DFT results

When the (110) face of LaPt (space group No. 225) (film 8.4 angstroms in thickness) is calculated with vdW-DF-cx, the workfunction is 3.45 eV.

We ran LDA on a sheet of CdSn2I6 (space group No. 12) (1L nanosheet) (remark: doubtful: it includes the strain energy of another functional's geometry) and found that its formation enthalpy is -0.81 eV/atom.

We ran HSE on Ir3Ni7 (space group No. 12) and found that its D(E) averaged from about 0.4 eV below to about 0.4 eV above EF is 0.890 states/eV per atom.

We ran HSEsol on a neutral Au-on-Ga antisite in Au3GaAl2 (space group P21/m) (24-atom cell) and found that its D(E) averaged from about 0.4 eV below to about 0.4 eV above EF is 0.244 states/eV per atom.

We ran GGA-PBEsol on Sc incorporated on the Nb sublattice in CaNb2Ir2 (space group No. 139) (substituted fraction x = 1/10) and found that its D(E) averaged from about 0.4 eV below to about 0.4 eV above EF is 0.504 states/eV per atom.

We ran HSE12s on Hf incorporated on the Nb sublattice (12-fold site) in Nb5Se4 (space group No. 87) (substituted fraction x = 1/15) and found that its D(E) averaged from about 0.4 eV below to about 0.4 eV above EF is 0.422 states/eV per atom.

When As incorporated on the Te sublattice (site 2 of 3) in HfZrSeTe3 (space group No. 8) (substituted fraction x = 1/18) is calculated with HSEsol, the D(E) averaged from about 0.4 eV below to about 0.4 eV above EF is 0.135 states/eV per atom.

We ran MACE-MPA-0 (machine-learned potential) on a neutral missing As atom in ZrRhAs (space group No. 216) (24 atoms per supercell, pure elements as reference) and found that its E_f is 3.72 eV.